Computed values

the gas-phase reaction Al(N(CH3)2)2Cp → AlH(N(CH3)2)Cp + CH3NCH2; PBE0-D3(BJ) (remark: not checked against measurements); reaction enthalpy at 298 K: 153.9 kJ mol⁻¹; ΔS_rxn (298 K, 1 bar): 177 J/(mol K)
gas-phase reaction GaMe2(OEt) → GaMe2(OH) + C2H4; r²SCAN-D4//PBE0-D3(BJ) (remark: not checked against measurements); reaction enthalpy at 298 K: 60.4 kJ mol⁻¹
vapor-phase conversion of Ru(CO)3 into RuHI(CO)3 via HI oxidative addition; ωB97M-V//ωB97X-D3(BJ) (remark: this method missed its lab check on transition metals' reaction enthalpies); enthalpy of reaction at 298 K: -246.8 kJ mol⁻¹; free enthalpy of reaction ΔrG at 100 °C and 1 bar: -189.4 kJ mol⁻¹; free enthalpy of reaction ΔrG at 200 °C and 1 bar: -173.5 kJ mol⁻¹; free enthalpy of reaction ΔrG at 300 °C and 1 bar: -157.6 kJ mol⁻¹; free enthalpy of reaction ΔrG at 400 °C and 1 bar: -141.6 kJ mol⁻¹
the gas-phase reaction ZnMe(O2CH) → ZnHMe + CO2; CCSD(T)//PBE0-D3(BJ) (remark: not checked against measurements); reaction enthalpy at 298 K: 82.1 kJ mol⁻¹
gas-phase reaction cyclo[C(CH2CH3)(SiI3)CHCHCHCH] → cyclo[C(CH2CH3)(SiI2)CHCHCHCH] + I; r²SCAN+rVV10//PBE0-D3(BJ) (remark: not checked against measurements); reaction enthalpy at 298 K: 272.2 kJ mol⁻¹
the gas-phase reaction Ni(dmap)2 → NiH(dmap) + CH3N(CH3)CH2C(CH3)O, dmap: 1-dimethylamino-2-propoxide; optB88-vdW//PBE0-D3(BJ) (remark: not checked against measurements; a ground state's spin is unsure); reaction enthalpy at 298 K: 258.3 kJ mol⁻¹
gas-phase reaction Ta(NtBu)(NEt2)3 → Ta(NtBu)H(NEt2)2 + EtN=CHMe; ωB97M-V//PBE0-D3(BJ) (remark: not checked against measurements); reaction enthalpy at 298 K: 162.8 kJ mol⁻¹; ΔG (298 K, 1 bar): 104 kJ mol⁻¹; ΔG (500 K, 1 bar): 61 kJ mol⁻¹; ΔG (700 K, 1 bar): 17 kJ mol⁻¹
gas-phase reaction SiH3(SH) → SiH2 + H2S; PBE0-D3(BJ) (remark: not checked against measurements); reaction enthalpy at 298 K: 289.3 kJ mol⁻¹; ΔS_rxn at 298 K and 1 bar: 140 J/(mol K)
gas-phase reaction Al(iPr-amd)(C2H5)2 → AlH(iPr-amd)(C2H5) + C2H4, iPr-amd: N,N'-diisopropylacetamidinate; optB88-vdW//PBE0-D3(BJ) (remark: the same calculation in ωB97M-V missed its lab check); reaction enthalpy at 298 K: 114.2 kJ mol⁻¹
gas-phase reaction AgEt → AgH + C2H4; ωB97M(2)//PBE0-D3(BJ) (remark: not checked against measurements); reaction enthalpy at 298 K: 89.1 kJ mol⁻¹
gas-phase reaction Rh(cod)Cp → RhCp + cod, cod: 1,5-cyclooctadiene; ωB97M-V//PBE0-D3(BJ) (remark: not checked against measurements; unsure, as CCSD(T) disagrees); reaction enthalpy at 298 K: 332.6 kJ mol⁻¹
gas-phase ligand exchange Ni(CH2CHCH2)Cp + AlH3 → NiH(CH2CHCH2) + AlH2Cp; ωB97M-V//ωB97X-D3(BJ) (remark: not checked against measurements); enthalpy of reaction at 298 K: 110.5 kJ mol⁻¹; free enthalpy of reaction ΔrG at 100 °C and 1 bar: 95.0 kJ mol⁻¹; free enthalpy of reaction ΔrG at 200 °C and 1 bar: 90.7 kJ mol⁻¹; free enthalpy of reaction ΔrG at 300 °C and 1 bar: 86.4 kJ mol⁻¹; free enthalpy of reaction ΔrG at 400 °C and 1 bar: 82.1 kJ mol⁻¹
gas-phase protolysis Ir(Me-amd)(CO)2 + N2H4 → Ir(NH2NH)(CO)2 + HMe-amd, HMe-amd: N,N'-dimethylacetamidine, Me-amd: N,N'-dimethylacetamidinate; PW6B95-D3(BJ)//ωB97X-D3(BJ) (remark: the same calculation in ωB97M-V missed its lab check on transition metals' reaction enthalpies); enthalpy of reaction at 298 K: 55.4 kJ mol⁻¹
the gas-phase reaction Si(CH3)2(N(CH3)2)2 + Si(O)(OSiH3)3 → Si(CH3)2(N(CH3)2)(N(CH2)(CH3)) + Si(OH)(OSiH3)3, second reactant: a molecular model of a non-bridging oxygen, which is an Si-O radical; surface modeled: silica; PW6B95-D3(BJ)//ωB97X-D3(BJ) (remark: not checked against measurements); enthalpy of reaction at 298 K: -127.5 kJ mol⁻¹
gas-phase reaction GaMe2Cl + HF → GaMe2F + HCl; PBE0-D3(BJ); reaction enthalpy at 298 K: 30.5 kJ mol⁻¹; ΔS_rxn at 298 K and 1 bar: 5 J/(mol K)
gas-phase reaction W(NEt2)6 + H2O → W(NEt2)5(OH) + HNEt2; r²SCAN-D4//PBE0-D3(BJ) (remark: not checked against measurements); reaction enthalpy at 298 K: -85.1 kJ mol⁻¹
the gas-phase protolysis Ir(EtCp)(cod) + N2H4 → Ir(NH2NH)(cod) + EtCpH, EtCpH: 1-ethylcyclopentadiene, cod: 1,5-cyclooctadiene; PBE0-D3(BJ)//ωB97X-D3(BJ) (remark: the same calculation in ωB97M-V missed its lab check on transition metals' reaction enthalpies); enthalpy of reaction at 298 K: 148.2 kJ mol⁻¹
the gas-phase reaction SnCl3(NMe2) → SnHCl3 + MeN=CH2; CCSD(T)//PBE0-D3(BJ) (remark: not checked against measurements); reaction enthalpy at 298 K: 99.1 kJ mol⁻¹
gas-phase reaction SbH2Et → SbH3 + C2H4; CCSD(T)//PBE0-D3(BJ) (remark: not checked against measurements); reaction enthalpy at 298 K: 99.9 kJ mol⁻¹
gas-phase reaction TaF5 + H2 → TaHF4 + HF; CCSD(T)//PBE0-D3(BJ) (remark: not checked against measurements); reaction enthalpy at 298 K: 163.2 kJ mol⁻¹
gas-phase oxidative addition Ir(C2H4)(acac) + HCl → IrH(C2H4)(acac)Cl, acac: acetylacetonate; PBE0-D3(BJ)//ωB97X-D3(BJ) (remark: the same calculation in ωB97M-V missed its lab check on transition metals' reaction enthalpies); enthalpy of reaction at 298 K: -199.2 kJ mol⁻¹
the gas-phase reaction Te(NiPr2)2 → Te(NHiPr)(NiPr2) + propene; ωB97M(2)//PBE0-D3(BJ) (remark: not checked against measurements); reaction enthalpy at 298 K: 65.2 kJ mol⁻¹
the gas-phase oxidative addition Ru(C2H5)Cp(CO) + H2O → RuH(C2H5)Cp(OH)(CO); r²SCAN-D4//ωB97X-D3(BJ) (remark: the same calculation in ωB97M-V missed its lab check on transition metals' reaction enthalpies; a species has a lower, rearranged form); enthalpy of reaction at 298 K: 44.9 kJ mol⁻¹
gas-phase reaction SEt2 → SHEt + C2H4; CCSD(T)//PBE0-D3(BJ) (remark: not checked against measurements); reaction enthalpy at 298 K: 88.1 kJ mol⁻¹
vapor-phase conversion of RhCl(PF3)2 into Rh(SiH2Cl)Cl2(PF3)2 via SiH2Cl2 oxidative addition; PW6B95-D3(BJ)//ωB97X-D3(BJ) (remark: the same calculation in ωB97M-V missed its lab check on transition metals' reaction enthalpies; a species has a lower, rearranged form); enthalpy of reaction at 298 K: -48.8 kJ mol⁻¹
gas-phase silylation Cu(iPr-amd) + SiH4 → Cu(SiH3) + HiPr-amd, HiPr-amd: N,N'-diisopropylacetamidine, iPr-amd: N,N'-diisopropylacetamidinate; PBE0-D3(BJ)//ωB97X-D3(BJ) (remark: not checked against measurements); enthalpy of reaction at 298 K: -17.6 kJ mol⁻¹
gas-phase reaction LiCp + H2O → Li(OH) + CpH; ωB97M(2)//PBE0-D3(BJ) (remark: not checked against measurements); reaction enthalpy at 298 K: 84.5 kJ mol⁻¹
the gas-phase reaction Hf(N(CH3)2)4 + Si(OH)(NH2)3 → Hf(OSi(NH2)3)(N(CH3)2)3 + HN(CH3)2, second reactant: a molecular model of a silanol on nitride; surface modeled: silicon nitride; ωB97M-V//ωB97X-D3(BJ) (remark: not checked against measurements; the new group bends back onto the metal, which a surface may not allow); enthalpy of reaction at 298 K: -99.1 kJ mol⁻¹; free enthalpy of reaction ΔrG at 100 °C and 1 bar: -87.7 kJ mol⁻¹; free enthalpy of reaction ΔrG at 200 °C and 1 bar: -84.8 kJ mol⁻¹; free enthalpy of reaction ΔrG at 300 °C and 1 bar: -81.7 kJ mol⁻¹; free enthalpy of reaction ΔrG at 400 °C and 1 bar: -78.6 kJ mol⁻¹
gas-phase reaction ZnHEt → Zn + C2H6; r²SCAN-D4//PBE0-D3(BJ) (remark: not checked against measurements); reaction enthalpy at 298 K: -31.1 kJ mol⁻¹
vapor-phase ligand metathesis of TiF4 with BCl3 giving TiClF3 and BCl2F; PBE0-D3(BJ)//ωB97X-D3(BJ) (remark: not checked against measurements); enthalpy of reaction at 298 K: -31.4 kJ mol⁻¹
gas-phase reaction Al(N(CH3)2)2(iPr-amd) → Al(N(CH3)2)(iPr-amd) + N(CH3)2, iPr-amd: N,N'-diisopropylacetamidinate; rev-vdW-DF2//PBE0-D3(BJ) (remark: not checked against measurements); reaction enthalpy at 298 K: 369.5 kJ mol⁻¹
the gas-phase reaction Rh(Me-amd)3 + NH3 → Rh(NH2)(Me-amd)2 + HMe-amd, Me-amd: N,N'-dimethylacetamidinato; ωB97M-V//PBE0-D3(BJ) (remark: not checked against measurements); reaction enthalpy at 298 K: 122.8 kJ mol⁻¹; ΔG (298 K, 1 bar): 113 kJ mol⁻¹; ΔG (500 K, 1 bar): 103 kJ mol⁻¹; ΔG (700 K, 1 bar): 91 kJ mol⁻¹